DFT results

Formula  Space group  Case  Functional  Remark  Result
nonpolar Pbcn phase of HfO₂ with 12.5% of the cations replaced by Al, 6.25% by Ge and 3.12% of the O atoms removed for charge neutrality  -  fully relaxed Hf₂₆Al₄Ge₂O₆₂ supercell, one special quasi-random structure  r2SCAN+rVV10  -  effective coordination of O atoms 2.8; mean bond length at O sites 2.025 Å
Al₀.₆₇Sc₀.₃₃N (wurtzite), La content 16.7% of cation sites  -  (0001)-oriented film at +1% biaxial strain, single Al₂₄Sc₁₆La₈N₄₈ special quasirandom structure, lowest unconstrained polarization-switching path found for 48 formula units  HSE06 on r2SCAN+rVV10 geometries  -  calculated energy band gap (at the transition state) 3.36 eV
β-Si3N4  P63/m  As on N's site, charge +2, on the N site with 3 Si at 1.73 Å, atom: As with 1 N at 2.05 Å and 3 Si at 2.24 Å, part of the defect  PBEsol ΔSCF on r2SCAN geometries  such values missed their lab check  As 3d binding energy minus that of arsenic substituting for silicon in charge state +1 -1.95 eV
monoclinic (P21/c) Hf0.5Zr0.5O2 with Y on 6.25% of the cation sites and Ta on 6.25% of the cation sites  -  stress-free, one quasi-random Hf14Zr14Y2Ta2O64 cell  r2SCAN+rVV10  -  β 99.2 degrees; cell volume divided by the number of cation sites 34.79 Å^3